Simulation summary

According to r²SCAN, an In atom (bonded to 6 O at 2.15 to 2.32 Å) in low-density amorphous InGaZnO4 (5.53 g/cm³) (quenched sample no. 4, free of defects) (remark: such values missed their lab check, which had only other elements; a learned potential made the glass) has a quadrupole coupling C_Q of ¹¹⁵In of 120 MHz and a field-gradient asymmetry η of 0.31. At the HSE06 on r²SCAN geometries level, an In atom (with a share of the trapped electrons; neighbours O at 2.16, 2.18, 2.23 and 2.32 Å; nearest metal In at 2.94 Å; 2.05 Å from the defect) at an O vacancy (charge 0; the missing O was bonded to 4 In; nearest metals In at 1.7 Å, In at 2.1 Å, In at 2.5 Å, In at 2.6 Å and Ga at 3.8 Å) in non-crystalline In-Ga oxide of metal composition In:Ga = 1:1 (remark: such values missed their lab check, which had only other elements; a learned potential made the glass; includes a lasting rearrangement of the glass) shows a quadrupole coupling C_Q of ¹¹⁵In of 345 MHz and a field-gradient asymmetry η of 0.23. According to HSE06 on r²SCAN geometries, an In atom (bonded to 5 O; 2.77 Å from the defect) at an O vacancy (charge +2; the missing O was bonded to 3 In and 1 Zn; nearest metals Zn at 2.1 Å, In at 2.4 Å, In at 2.7 Å, In at 2.8 Å and Ga at 3.2 Å) in amorphous In-Ga-Zn-O (In:Ga:Zn = 4:1:1) (remark: such values missed their lab check, which had only other elements; a learned potential made the glass; includes a lasting rearrangement of the glass) has a quadrupole coupling C_Q of ¹¹⁵In of 258 MHz. According to r²SCAN, an In atom (bonded to 6 O; 3.53 Å from the defect) at interstitial H (charge +1; as a hydroxyl; nearest metals Zn at 2.4 Å, In at 2.4 Å, In at 2.7 Å, In at 2.8 Å and In at 3.0 Å) in amorphous In-Ga-Zn-O (In:Ga:Zn = 4:2:3) (remark: such values missed their lab check, which had only other elements; a learned potential made the glass) has a quadrupole coupling C_Q of ¹¹⁵In of -173 MHz and a field-gradient asymmetry η of 0.64. According to HSE06 on r²SCAN geometries, an In atom (bonded to 6 O; 2.90 Å from the defect) (the lower in coupling of 2 such) at interstitial H (charge -1; as a hydroxyl; nearest metals In at 2.9 Å, In at 2.9 Å, In at 2.9 Å, In at 3.0 Å and In at 3.0 Å) in amorphous In2O3 (remark: such values missed their lab check, which had only other elements; a learned potential made the glass; it may ionize in a larger cell; metals trap two of the electrons, and in HSE06 such forms are almost never as stable as charge +1; includes a lasting rearrangement of the glass) has a quadrupole coupling C_Q of ¹¹⁵In of -202 MHz. According to LAK on r²SCAN geometries, an In atom (bonded to 6 O; 4.00 Å from the defect) at interstitial H (charge -1; as a hydroxyl; nearest metals Zn at 2.4 Å, Zn at 2.5 Å, In at 2.8 Å, In at 2.9 Å and In at 2.9 Å) in amorphous In-Ga-Zn-O (In:Ga:Zn = 2:2:1) (remark: such values missed their lab check, which had only other elements; a learned potential made the glass; metals trap two of the electrons, and in HSE06 such forms are almost never as stable as charge +1; includes a lasting rearrangement of the glass) has a quadrupole coupling C_Q of ¹¹⁵In of -239 MHz. At the HSE06 on r²SCAN geometries level, an In atom (bonded to 6 O at 2.12 to 2.36 Å) in amorphous In-Ga-Zn-O (In:Ga:Zn = 10:1:1) (quenched sample no. 4, free of defects) (remark: such values missed their lab check, which had only other elements; a learned potential made the glass; the sign means little, as η is near 1) shows a quadrupole coupling C_Q of ¹¹⁵In of -169 MHz. According to r²SCAN, an In atom (with a share of the trapped electrons; neighbours O at 2.10, 2.17, 2.24 and 2.35 Å; nearest metal In at 2.91 Å; 3.29 Å from the defect) at interstitial H (charge -1; as a hydroxyl; nearest metals Zn at 2.4 Å, Ga at 2.9 Å, In at 2.9 Å, In at 2.9 Å and In at 3.0 Å) in amorphous In-Ga-Zn-O (In:Ga:Zn = 2:1:1) (remark: such values missed their lab check, which had only other elements; a learned potential made the glass; it may ionize in a larger cell; metals trap two of the electrons, and in HSE06 such forms are almost never as stable as charge +1) has a quadrupole coupling C_Q of ¹¹⁵In of -114 MHz and a field-gradient asymmetry η of 0.64.